orthorhombic HgCd4SSe4 (Imm2) / GGA-PBEsol (remark: doubtful: the gap is so narrow that the bands may be inverted) / directionally averaged hole effective mass (harmonic mean): 0.091 m_e
monoclinic CdSbSe2I (C2/m) / rVV10+SOC / directionally averaged hole effective mass (harmonic mean): 0.721 m_e
orthorhombic GaZn2PN4 (Pmn21) / r2SCAN+D3(BJ)-ATM / directionally averaged hole effective mass (harmonic mean): 1.077 m_e / highest phonon frequency at q = 0 for the cell used in the calculation: 920.8 cm^-1
monoclinic aluminum indium oxide (AlInO3) (C2/m) / GGA-PBEsol (remark: doubtful) / directionally averaged hole effective mass (harmonic mean): 3.760 m_e
beta-InSe (P63/mmc), sheet, 1 layer / rev-vdW-DF2 / directionally averaged hole effective mass (harmonic mean): 3.786 m_e
orthorhombic Sr2Li2AsP (Pmc21) / mTASK / directionally averaged hole effective mass (harmonic mean): 0.517 m_e
tetragonal Ca4Sr4Si3Ge (I4mm) / LDA (remark: doubtful: the gap is so narrow that the bands may be inverted) / directionally averaged hole effective mass (harmonic mean): 0.308 m_e
TiCl2 (R3m) / r2SCAN+D3(BJ) (remark: doubtful) / directionally averaged hole effective mass (harmonic mean): 1.340 m_e